Simulation summary

## ZnBe3Se4 (P-43m)
HSE results
magnetization M: 0.00 Bohr magnetons per atom

## cubic MgPo (#216)
r2SCAN+rVV10 results
magnetization M: 0.00 Bohr magnetons per atom

## orthorhombic BaW2O6 (#58)
HSE results
magnetization M: 0.00 Bohr magnetons per atom

## tetragonal Co6GeSi (#123)
r²SCAN results
magnetization M: 1.11 Bohr magnetons per atom

## hexagonal SrAl12O19 (#194)
r²SCAN results
magnetization M: 0.00 Bohr magnetons per atom

## tetragonal Ga3AlN4 (#115)
r²SCAN results
magnetization M: 0.00 Bohr magnetons per atom

## orthorhombic Sc2BiTe (#57)
r2SCAN+rVV10 results
magnetization M: 0.00 Bohr magnetons per atom

## half-Heusler ErPdSb
r²SCAN results
remark: 4f moments left out
magnetization M: 0.00 Bohr magnetons per atom

## triclinic LiC5O4NH8 (#1)
r2SCAN+D4 results
magnetization M: 0.00 Bohr magnetons per atom

## 1T-TaSe2 (P-3m1)
r2SCAN+rVV10 results
magnetization M: 0.00 Bohr magnetons per atom

## monoclinic Er2C2Te (#12)
r2SCAN+rVV10 results
remark: 4f moments left out
magnetization M: 0.00 Bohr magnetons per atom

## monoclinic WTe16Se7O56 (#8)
HSE06+D3 results
magnetization M: 0.00 Bohr magnetons per atom